{"formula": "monoclinic Si10 Ta1 V2 W2", "sg": "C2", "xc": "r²SCAN", "atomic volume [Å3/atom]": 13}
{"formula": "rhombohedral Lu1 Na1 Te2", "sg": "R-3m", "xc": "HSE", "calculated E_gap [eV]": 1.9}